Calculated properties

We ran r2SCAN and PBEsol+U on YbLiO2 (space group I4_1/amd) and found that its strongest IR peak position is 471 cm^-1, its I_IR of the strongest band is 1238 km/mol, its total IR intensity is 3014 km/mol and its maximum polar-mode LO frequency ω_LO is 668 cm^-1. We ran r2SCAN and HSE06 on YbSrSi4N7 (space group P6_3mc) and found that its strongest IR peak position is 806 cm^-1.